Simulation summary

Ca2SeF2 in P-3m1 (on the lattice of Ca2SF2) was studied in SevenNet-l3i5 (machine-learned potential), where its Voigt–Reuss–Hill shear modulus equals 34.77 GPa, its E_VRH equals 90.61 GPa, its elastic stiffness coefficient c11 equals 112.6 GPa, its elastic stiffness coefficient c12 equals 53.24 GPa, its elastic stiffness coefficient c13 equals 57.85 GPa and its elastic stiffness coefficient c33 equals 128.2 GPa.